Simulation summary

When the initial uptake of (cyclopentadienyl)tris(dimethylamido)hafnium after the inhibitor 1-octanethiol (100 Pa; a layer with a one-molecule gap in each cell wherever it stays) on bare copper(111) versus amorphous SiO2, OH coverage 4.1 nm⁻² (precursor at 10 Pa) is calculated with transition-state theory on optB88-vdW//r²SCAN+rVV10 (no better than guessing on published processes) (remark: r2SCAN+rVV10 missed its lab check on sticking probabilities; first steps on ideal surfaces, not a film's selectivity; one patch of a glass that a learned potential made; the slab has a lower form; this approach missed its lab check on selectivity; uptake on Cu(111) is rough), the lg of the substrate-to-substrate uptake rate ratio, Cu(111) divided by SiO2, T = 150 °C is -61.7 and the lg of the substrate-to-substrate uptake rate ratio, Cu(111) divided by SiO2, T = 250 °C is -51.2.